{"compound": "In7GaPAs7", "space_group": "P1, triclinic", "system": "Te_As (site 5 of 7), 1-in-14 replacement", "method": "GGA-PBEsol", "computed gap between filled and empty levels [eV]": 0.000}
{"compound": "wurtzite-stannite Cu2ZnSnS4", "system": "In_Zn, 1-in-4 replacement", "method": "LDA", "computed gap between filled and empty levels [eV]": 0.000}
{"compound": "In5Al3Sb8", "space_group": "Pm, monoclinic", "system": "V_In^{×} (site 4 of 5), 32-atom simulation cell", "method": "optB88-vdW", "computed gap between filled and empty levels [eV]": 0.000}
{"compound": "NaSrLaBr6", "space_group": "P3, trigonal", "system": "H_i^{×}, 27-atom simulation cell", "method": "r²SCAN", "computed gap between filled and empty levels [eV]": 2.026}
{"compound": "Ge5Si9C2", "space_group": "Cm, monoclinic", "method": "GFN1-xTB (tight binding)", "computed gap between filled and empty levels [eV]": 0.000}
{"compound": "Cd4HgS3Te2", "space_group": "Cm, monoclinic", "method": "OFR2", "computed gap between filled and empty levels [eV]": 0.000}
{"compound": "pilsenite (Bi4Te3)", "space_group": "R-3m, rhombohedral", "system": "Ge_Bi (6-fold site), 1-in-16 replacement", "method": "HSE", "computed gap between filled and empty levels [eV]": 0.000}
{"compound": "WMo3", "space_group": "Fm-3m, cubic", "method": "HISS", "computed gap between filled and empty levels [eV]": 0.000}
{"compound": "stannite Cu2HgSnSe4", "space_group": "I-42m, tetragonal", "method": "GGA-PBEsol", "computed gap between filled and empty levels [eV]": 0.000}
{"compound": "BaV3O8", "space_group": "P21/m, monoclinic", "method": "HSE", "computed gap between filled and empty levels [eV]": 2.984, "largest spin moment on one atom [μB]": 0.757}
{"compound": "SrV4O10", "space_group": "P-1, triclinic", "method": "HSE", "computed gap between filled and empty levels [eV]": 2.681, "largest spin moment on one atom [μB]": 0.758}
{"compound": "Ga8Al4As2BiSb9", "space_group": "Cm", "system": "far pair", "method": "HSE", "computed gap between filled and empty levels [eV]": 0.126}
{"compound": "Mg3Sn5O8", "space_group": "Pm, monoclinic", "system": "V_Sn^{×} (site 5 of 5), 32-atom simulation cell", "method": "HSE06+D3(BJ)", "computed gap between filled and empty levels [eV]": 0.620}
{"compound": "cubic BaSi2", "system": "V_Si^{×}, 24-atom simulation cell", "method": "GGA-PBEsol", "computed gap between filled and empty levels [eV]": 0.000}
{"compound": "In2Ga2PAs3", "space_group": "Pm", "system": "neutral P-on-In antisite (site 2 of 4), 32-atom cell", "method": "r2SCAN+rVV10", "computed gap between filled and empty levels [eV]": 0.000}
{"compound": "Cd4S3Te", "space_group": "P-4m2", "system": "Sb substituting for S (site 2 of 2), 1 in 12", "method": "r²SCAN", "computed gap between filled and empty levels [eV]": 0.000}